DFT results

Rb2La3AsS4 (#166) was studied in r2SCAN+rVV10 (remark: the crystal is unstable), where its energy to give off solid S equals 3.59 eV per S atom.

BaLa2S4 (#122) was studied in r2SCAN+rVV10, where its energy to give off solid S equals 2.91 eV per S atom and its mass that the first step gives off as S equals 5.9 %.

KYS2 (R-3m) was studied in r2SCAN+rVV10, where its energy to give off solid S equals 4.21 eV per S atom and its mass that the first step gives off as S equals 16.7 %.

Ba2Lu2S5 (#36) was studied in r2SCAN+rVV10 (remark: the crystal is unstable), where its energy to give off solid S equals 3.11 eV per S atom.